Calculated properties

* Li2BiSbS4 in Pmn21, #31: r²SCAN+D4 bulk modulus 36 GPa
* Ba2PdAl2Si3S12 in I4/mcm, #140, P-on-S substitution (PS): the study of a defect (r²SCAN, against HSE06's band edges) defect formation energy at mid-gap under the most favorable growth conditions 2.36 eV, acceptor-related emission peak energy 1.18 eV, classical capture barrier height in the configuration coordinate diagram 0.73 eV
* AgCd4Al(BF4)4F10 in P-1, (001) surface: HSE06, as a correction to r²SCAN+rVV10 ionisation energy calculated with HSE06 11.48 eV, HSE06 electron affinity of the most stable surface 8.00 eV
* Rh2CoSb in I4/mmm: r2SCAN cell volume per atom 14.6 Å³ per atom